Task: estimate the DFT-r2SCAN result for PbZrO3 (space group P21/c).
Answer: 11 component of the elastic stiffness tensor in Voigt notation 109 GPa, 12 component of the elastic stiffness tensor in Voigt notation 63.9 GPa, 13 component of the elastic stiffness tensor in Voigt notation 75.2 GPa, 22 component of the elastic stiffness tensor in Voigt notation 182 GPa, 23 component of the elastic stiffness tensor in Voigt notation 54.5 GPa and 33 component of the elastic stiffness tensor in Voigt notation 166 GPa

Task: estimate the DFT-r2SCAN result for CaCo2Ga (space group P63/mmc, no. 194).
Answer: absorption cross section per unit volume of a small sphere in water from 400 to 700 nm 22 μm²/μm³ and absorption cross section per unit volume of a small sphere in water from 700 to 1350 nm 6.1 μm²/μm³

Q: What does DFT-r2SCAN give for Au4BaGe2 (space group C2/m, no. 12)?
A: The density of states at the Fermi level with spin-orbit coupling is 0.23 per eV per atom.

Task: estimate the DFT-r2SCAN result for CuGe2Pt3Sc3 (space group P-62m, no. 189).
Answer: volume 16.6 A^3/atom